First-principles data

With DFT (LDA), we obtain for gadolinium-doped AlN, hexagonal BN-like polymorph with planarity enforced, 33.3% cation-site doping (in-plane lattice fixed to that of wurtzite (0001) at +1% biaxial strain, one Al32Gd16N48 special quasirandom structure) (remark: not checked against measurements) a relative energy (wurtzite film = 0) of 302.6 meV per formula unit.

With r2SCAN+rVV10, we obtain for layered hexagonal (held flat) Al0.67Sc0.33N with B on 8.33% of the cation sites (clamped to the wurtzite phase's (0001) plane at +1% biaxial strain, one quasi-random Al28Sc16B4N48 cell) (remark: not checked against measurements) a relative energy (wurtzite film = 0) of 162.6 meV per formula unit.